Computed values

Formula; System; Functional; Remark; Result
aqueous reaction SiF2NH(SiH2NH)3 (ring cluster model of silicon nitride) + HF with Si–N cleavage at SiF2-NH; 3 further explicit waters, etchant at 1 mol/L, associative path; ωB97M-V/C-PCM//B3LYP-D4; this method missed its lab check; "Gibbs free energy change for forming the third intermediate (adduct) from the isolated reactants at 25 °C 11.6 kJ/mol; ΔG(INT4) vs. separated reactants (adduct, 25 °C) 12.6 kJ/mol; free energy of TS4 (3 hydrogen transfers) relative to the isolated reactants at 25 °C 36.8 kJ/mol; relative free energy ΔG of the adduct IM5 at 25 °C (separated reactants taken as zero) -51.7 kJ/mol; ΔG(TS5, Si-N breaking) at 25 °C relative to separated reactants -16.0 kJ/mol; G(product complex) − G(separated reactants) at 25 °C -48.6 kJ/mol"
aqueous Si–N bond cleavage in SiF3-NHSi(NH2)3 (Si3N4 cluster model) by H2O with the assistance of H3PO4; 3 further explicit waters, etchant at 1 mol/L, associative path; PBE0-D3(BJ)/SMD//B3LYP-D4; this method missed its lab check; "Gibbs free energy change for forming the third intermediate (adduct) from the isolated reactants at 25 °C -29.6 kJ/mol; Gibbs free energy of the fourth transition state (Si-N bond cleavage) relative to the separated reactants at 25 °C -28.2 kJ/mol; G(product complex) − G(separated reactants) at 25 °C -60.6 kJ/mol"
aqueous cleavage of the Si-N bond of SiCl(OH)2-NHSiH3 (a cluster model of nitride with leftover Cl) by HO2⁻ (keeping its O-O bond); 3 further explicit waters, etchant at 1 mol/L, associative path; r2SCAN-D4/SMD//B3LYP-D4; this method missed its lab check; "Gibbs free energy change for forming the third intermediate (adduct) from the isolated reactants at 25 °C 2.5 kJ/mol; Gibbs free energy of the fourth transition state (Si-N bond cleavage) relative to the separated reactants at 25 °C 6.9 kJ/mol; G(product complex) − G(separated reactants) at 25 °C -39.4 kJ/mol"
Si-O bond breaking by aqueous F⁻ etchant in the SiF3-OTi(OH)3 cluster model of Ti silicate; 3 further explicit waters, etchant at 1 mol/L, associative path; r2SCAN-D4/SMD//B3LYP-D4; "this method missed its lab check; includes the metal's uptake of water; the metal may hold too few waters; forms with a further bridge, which can be much lower, were left out"; "Gibbs free energy change for forming the third intermediate (adduct) from the isolated reactants at 25 °C -21.6 kJ/mol; Gibbs free energy of the fourth transition state (Si-O bond cleavage) relative to the separated reactants at 25 °C 21.3 kJ/mol; G(product complex) − G(separated reactants) at 25 °C -12.3 kJ/mol"
HF2⁻ cleavage of the Si–H bond of SiH(NH2)2–H in water, a hydrogen-rich nitride or polysilazane cluster model; 3 further explicit waters, etchant at 1 mol/L, associative path; r2SCAN-D4/SMD//B3LYP-D4; this method missed its lab check; "Gibbs free energy of intermediate 3 (bond cleaved, new group on the central atom) relative to the separated reactants at 25 °C -3.0 kJ/mol; ΔG_TS4 relative to the sum of the isolated reactants (H transfer, T = 25 °C) -1.7 kJ/mol; G(product complex) − G(separated reactants) at 25 °C -113.6 kJ/mol"
aqueous Si-O bond cleavage of SiF3-OAl(OH)3⁻ (Al silicate cluster model) by HF; 3 further explicit waters, etchant at 1 mol/L, associative path; ωB97M-V/SMD//B3LYP-D4; "this method missed its lab check; includes the metal's uptake of water; the metal may hold too few waters; forms with a further bridge, which can be much lower, were left out"; "Gibbs free energy change for forming the third intermediate (adduct) from the isolated reactants at 25 °C -12.3 kJ/mol; ΔG(INT4) vs. separated reactants (adduct, 25 °C) -4.9 kJ/mol; ΔG(TS5, Si-O breaking) at 25 °C relative to separated reactants 19.5 kJ/mol; G(product complex) − G(separated reactants) at 25 °C 1.3 kJ/mol"
Si nitride Si-N bond cleavage by H2F3⁻ (Si(NH2)F2-NHSiH3 cluster, aqueous phase); 3 further explicit waters, etchant at 1 mol/L, associative path; ωB97M-V/SMD//B3LYP-D4; this method missed its lab check; "Gibbs free energy change for forming the third intermediate (adduct) from the isolated reactants at 25 °C -37.5 kJ/mol; free energy of TS4 (3 hydrogen transfers) relative to the isolated reactants at 25 °C -17.4 kJ/mol; ΔG(INT4) vs. separated reactants (adduct, 25 °C) -78.3 kJ/mol; ΔG(TS5, Si-N breaking) at 25 °C relative to separated reactants -53.9 kJ/mol; G(product complex) − G(separated reactants) at 25 °C -102.8 kJ/mol"
silicon nitride wet-etch step in which aqueous F⁻ with NH4⁺ breaks the Si-N bond of the model cluster Si(NH2)2(OH)-N(SiH3)2; 3 further explicit waters, etchant at 1 mol/L, its parts already together, associative path; ωB97M-V/SMD//B3LYP-D4; this method missed its lab check; "Gibbs free energy change for forming the third intermediate (adduct) from the isolated reactants at 25 °C -29.9 kJ/mol; free energy of TS4 (2 hydrogen transfers) relative to the isolated reactants at 25 °C 44.6 kJ/mol; ΔG(INT4) vs. separated reactants (adduct, 25 °C) 31.5 kJ/mol; ΔG(TS5, Si-N breaking) at 25 °C relative to separated reactants 32.9 kJ/mol; G(product complex) − G(separated reactants) at 25 °C -38.1 kJ/mol"